Calculated properties

crystal & case & theory & remark & vertical emission energy if radiative (hole capture at charge 0) [eV] \\
\hline
monoclinic HfO2 & Ag_i center, total spin moment of 0 μB in the +1 charge state and 1 μB in the 0 charge state & DD-r²SCAN & one charge is never the lowest (negative U); the host also self-traps holes; such values missed their lab check & 4.39 \\